Compound	Space group	System	Theory	Remark	Surface energy [J/m²]
SnNbMn2 (100) surface	No. 225	-	r2SCAN+rVV10	-	1.8
Ni8Sc5Lu3 (321) surface	No. 221	NSP calculation	r2SCAN	-	1.5
ScVIr5SnB2	Pmc21	(001) surface	r2SCAN	-	2.1
Nb2VMn6	P1	(110) surface	r2SCAN	-	2.1
Fe9Si (01-18) surface	No. 166	-	r2SCAN	-	2.5
CuHfSi (013) surface	No. 62	-	r2SCAN	-	2.1
NbFeTe2 (0001) surface	No. 156	-	r2SCAN+rVV10	-	0.2
Ca2SiO4 (101) surface	No. 111	-	r2SCAN	may be polar	1.3
MgPo (311) surface	No. 225	-	r2SCAN	-	0.3
Ru3Mn4Mo (11-20) surface	No. 187	-	r2SCAN	-	2.4
AlFe3Ti2 (11-20) surface	No. 194	-	r2SCAN	-	2.5
Ag2MnCO2F6	C2/m	(021) surface	r2SCAN	-	0.3